According to PET-OMAD-S (machine-learned potential), Mg₃Ir₂RhGa₃ (P-62m) has a stiffness matrix element C44 of 57.62 GPa, a Poisson's ratio (Voigt–Reuss–Hill average) of 0.336, a polycrystalline longitudinal sound velocity of 4.512 km s⁻¹, a transverse acoustic velocity vT in polycrystalline form of 2.241 km s⁻¹ and a θD^el of 301.3 K.

At the PET-OMat-S (machine-learned potential) level, LaFe2Si (R-3m) shows a stiffness matrix element C44 of 19.48 GPa, a Poisson's ratio (Voigt–Reuss–Hill average) of 0.314, a polycrystalline longitudinal sound velocity of 4.803 km s⁻¹, a transverse acoustic velocity vT in polycrystalline form of 2.499 km s⁻¹ and a θD^el of 315.0 K.

At the PBEsol level, Sc₃RhAu₂ (P4/mmm) shows a stiffness matrix element C44 of 49.55 GPa, a Poisson's ratio (Voigt–Reuss–Hill average) of 0.369, a polycrystalline longitudinal sound velocity of 4.254 km s⁻¹, a transverse acoustic velocity vT in polycrystalline form of 1.937 km s⁻¹ and a θD^el of 248.0 K.

According to MACE-MPA-0 (machine-learned potential), YMnGe (P4/nmm) has a stiffness matrix element C44 of 46.44 GPa, a Poisson's ratio (Voigt–Reuss–Hill average) of 0.253, a polycrystalline longitudinal sound velocity of 4.500 km s⁻¹, a transverse acoustic velocity vT in polycrystalline form of 2.587 km s⁻¹ and a θD^el of 318.1 K.

At the MACE-MPA-0 (machine-learned potential) level, ZrPt₇Si₂ (I4/mmm) shows a stiffness matrix element C44 of 69.27 GPa, a Poisson's ratio (Voigt–Reuss–Hill average) of 0.347, a polycrystalline longitudinal sound velocity of 4.461 km s⁻¹, a transverse acoustic velocity vT in polycrystalline form of 2.159 km s⁻¹ and a θD^el of 286.7 K.

According to MACE-MPA-0 (machine-learned potential), SiSe₂ (silicon diselenide) (I-42d) has a stiffness matrix element C44 of 21.43 GPa, a Poisson's ratio (Voigt–Reuss–Hill average) of 0.240, a polycrystalline longitudinal sound velocity of 3.359 km s⁻¹, a transverse acoustic velocity vT in polycrystalline form of 1.966 km s⁻¹ and a θD^el of 214.9 K.

According to PET-OMat-S (machine-learned potential), Mg₂RhAl₃ (R-3m) has a stiffness matrix element C44 of 57.83 GPa and a Poisson's ratio (Voigt–Reuss–Hill average) of 0.260.

At the PET-OMAD-S (machine-learned potential) level, CaSc₂In₃ (P4/mmm) shows a stiffness matrix element C44 of 46.93 GPa and a Poisson's ratio (Voigt–Reuss–Hill average) of 0.344.

At the PET-OMat-S (machine-learned potential) level, Hf₃VAl₂C₂ (P3m1) shows a stiffness matrix element C44 of 103.1 GPa, a Poisson's ratio (Voigt–Reuss–Hill average) of 0.216, a polycrystalline longitudinal sound velocity of 5.567 km s⁻¹, a transverse acoustic velocity vT in polycrystalline form of 3.351 km s⁻¹ and a θD^el of 442.1 K.

At the PET-OMat-S (machine-learned potential) level, SnZrBr6 (R-3) shows a stiffness matrix element C44 of 13.62 GPa, a Poisson's ratio (Voigt–Reuss–Hill average) of 0.161, a polycrystalline longitudinal sound velocity of 2.366 km s⁻¹, a transverse acoustic velocity vT in polycrystalline form of 1.504 km s⁻¹ and a θD^el of 151.3 K.

According to PET-OMat-S (machine-learned potential), CaMgSb (I4/mmm) has a stiffness matrix element C44 of 24.00 GPa, a Poisson's ratio (Voigt–Reuss–Hill average) of 0.223, a polycrystalline longitudinal sound velocity of 4.579 km s⁻¹, a transverse acoustic velocity vT in polycrystalline form of 2.736 km s⁻¹ and a θD^el of 300.6 K.

According to PET-OMAD-S (machine-learned potential), BaSr8As6 (R-3) has a stiffness matrix element C44 of 28.20 GPa and a Poisson's ratio (Voigt–Reuss–Hill average) of 0.287.

At the PET-MAD-S 1.6 (machine-learned potential) level, Ta₃Au₂ (I4/mmm) shows a stiffness matrix element C44 of 86.57 GPa, a Poisson's ratio (Voigt–Reuss–Hill average) of 0.344, a polycrystalline longitudinal sound velocity of 3.865 km s⁻¹, a transverse acoustic velocity vT in polycrystalline form of 1.884 km s⁻¹ and a θD^el of 242.5 K.

At the MACE-MPA-0 (machine-learned potential) level, MgNiP (P4/nmm) shows a stiffness matrix element C44 of 37.97 GPa, a Poisson's ratio (Voigt–Reuss–Hill average) of 0.327, a polycrystalline longitudinal sound velocity of 6.008 km s⁻¹, a transverse acoustic velocity vT in polycrystalline form of 3.045 km s⁻¹ and a θD^el of 419.2 K.

At the PET-OMAD-S (machine-learned potential) level, CaAuAl (P4/nmm) shows a stiffness matrix element C44 of 33.62 GPa, a Poisson's ratio (Voigt–Reuss–Hill average) of 0.314, a polycrystalline longitudinal sound velocity of 3.821 km s⁻¹, a transverse acoustic velocity vT in polycrystalline form of 1.990 km s⁻¹ and a θD^el of 237.6 K.

According to MACE-MPA-0 (machine-learned potential), Ti2V3Fe (R-3m) (remark: doubtful: it relaxed to a cell whose proportions differ from the given one's by over 8%) has a stiffness matrix element C44 of 69.98 GPa and a Poisson's ratio (Voigt–Reuss–Hill average) of 0.335.

According to PET-OMat-S (machine-learned potential), Mg6ZnIn2 (P-62m) has a stiffness matrix element C44 of 16.51 GPa, a Poisson's ratio (Voigt–Reuss–Hill average) of 0.291, a polycrystalline longitudinal sound velocity of 4.385 km s⁻¹, a transverse acoustic velocity vT in polycrystalline form of 2.382 km s⁻¹ and a θD^el of 282.9 K.

According to PET-OMat-S (machine-learned potential), CaRhSb₂ (R3m) has a stiffness matrix element C44 of 28.81 GPa, a Poisson's ratio (Voigt–Reuss–Hill average) of 0.374, a polycrystalline longitudinal sound velocity of 3.694 km s⁻¹, a transverse acoustic velocity vT in polycrystalline form of 1.658 km s⁻¹ and a θD^el of 190.7 K.

According to PET-MAD-S 1.6 (machine-learned potential), HfAg₄Zn₅ (P4/mmm) has a stiffness matrix element C44 of 64.83 GPa, a Poisson's ratio (Voigt–Reuss–Hill average) of 0.367, a polycrystalline longitudinal sound velocity of 3.664 km s⁻¹, a transverse acoustic velocity vT in polycrystalline form of 1.681 km s⁻¹ and a θD^el of 224.0 K.

According to MACE-MPA-0 (machine-learned potential), YIr₅ (P6/mmm) has a stiffness matrix element C44 of 83.70 GPa, a highest Gamma-point phonon wavenumber of the calculated cell of 192.4 1/cm, a Poisson's ratio (Voigt–Reuss–Hill average) of 0.342, a polycrystalline longitudinal sound velocity of 4.610 km s⁻¹, a transverse acoustic velocity vT in polycrystalline form of 2.257 km s⁻¹ and a θD^el of 290.3 K.

According to MACE-MPA-0 (machine-learned potential), VWGeSi₃ (P4mm) has a stiffness matrix element C44 of 137.1 GPa, a Poisson's ratio (Voigt–Reuss–Hill average) of 0.227, a polycrystalline longitudinal sound velocity of 7.046 km s⁻¹, a transverse acoustic velocity vT in polycrystalline form of 4.190 km s⁻¹ and a θD^el of 579.2 K.

At the r²SCAN level, Cd₂SSe (I-42d) shows a stiffness matrix element C44 of 24.13 GPa, a Poisson's ratio (Voigt–Reuss–Hill average) of 0.370, a polycrystalline longitudinal sound velocity of 3.893 km s⁻¹, a transverse acoustic velocity vT in polycrystalline form of 1.770 km s⁻¹ and a θD^el of 197.7 K.

According to MEAM (force field), CrNi4 (I4/m) has a stiffness matrix element C44 of 117.4 GPa, a Poisson's ratio (Voigt–Reuss–Hill average) of 0.314, a polycrystalline longitudinal sound velocity of 5.837 km s⁻¹, a transverse acoustic velocity vT in polycrystalline form of 3.041 km s⁻¹ and a θD^el of 454.4 K.

According to PET-OMat-S (machine-learned potential), La₆RhSn₂ (P-62m) (remark: doubtful: it relaxed to a cell whose proportions differ from the given one's by over 8%) has a stiffness matrix element C44 of 17.75 GPa, a Poisson's ratio (Voigt–Reuss–Hill average) of 0.362, a polycrystalline longitudinal sound velocity of 3.004 km s⁻¹, a transverse acoustic velocity vT in polycrystalline form of 1.395 km s⁻¹ and a θD^el of 148.1 K.

At the MACE-MPA-0 (machine-learned potential) level, PdAuSn (I4mm) shows a stiffness matrix element C44 of 20.57 GPa and a Poisson's ratio (Voigt–Reuss–Hill average) of 0.405.

At the SevenNet-l3i5 (machine-learned potential) level, LaPt₂Si₂ (Fmmm) shows a stiffness matrix element C44 of 49.92 GPa, a Poisson's ratio (Voigt–Reuss–Hill average) of 0.375, a polycrystalline longitudinal sound velocity of 4.140 km s⁻¹, a transverse acoustic velocity vT in polycrystalline form of 1.849 km s⁻¹ and a θD^el of 234.6 K.

At the PET-OMat-S+D3(BJ) (machine-learned potential) level, MgCu₂TiS₄ (I-4) shows a stiffness matrix element C44 of 22.89 GPa, a highest Gamma-point phonon wavenumber of the calculated cell of 411.6 1/cm, a Poisson's ratio (Voigt–Reuss–Hill average) of 0.401, a polycrystalline longitudinal sound velocity of 5.407 km s⁻¹, a transverse acoustic velocity vT in polycrystalline form of 2.198 km s⁻¹ and a θD^el of 277.0 K.

At the HSE06 level, LiLuSe2 (R-3m) shows a stiffness matrix element C44 of 20.10 GPa, a Poisson's ratio (Voigt–Reuss–Hill average) of 0.238, a polycrystalline longitudinal sound velocity of 3.625 km s⁻¹, a transverse acoustic velocity vT in polycrystalline form of 2.126 km s⁻¹ and a θD^el of 249.6 K.

At the EAM (force field) level, PdNiCu2 (R-3m) shows a stiffness matrix element C44 of 35.74 GPa, a Poisson's ratio (Voigt–Reuss–Hill average) of 0.360, a polycrystalline longitudinal sound velocity of 4.443 km s⁻¹, a transverse acoustic velocity vT in polycrystalline form of 2.077 km s⁻¹ and a θD^el of 299.3 K.

According to PET-MAD-S 1.6 (machine-learned potential), InAl₃N₂P₂ (P3m1) has a stiffness matrix element C44 of 47.93 GPa, a Poisson's ratio (Voigt–Reuss–Hill average) of 0.293, a Vickers hardness (empirical model) of 7.647 GPa, a polycrystalline longitudinal sound velocity of 6.814 km s⁻¹, a transverse acoustic velocity vT in polycrystalline form of 3.689 km s⁻¹ and a θD^el of 487.0 K.

At the SevenNet-0 (machine-learned potential) level, Zn2OS (I-42d) shows a stiffness matrix element C44 of 48.96 GPa, a Poisson's ratio (Voigt–Reuss–Hill average) of 0.330, a polycrystalline longitudinal sound velocity of 5.126 km s⁻¹, a transverse acoustic velocity vT in polycrystalline form of 2.581 km s⁻¹ and a θD^el of 343.1 K.

At the PBEsol level, FrYS2 (R-3m) shows a stiffness matrix element C44 of 26.51 GPa, a Poisson's ratio (Voigt–Reuss–Hill average) of 0.251, a polycrystalline longitudinal sound velocity of 3.881 km s⁻¹, a transverse acoustic velocity vT in polycrystalline form of 2.239 km s⁻¹ and a θD^el of 241.8 K.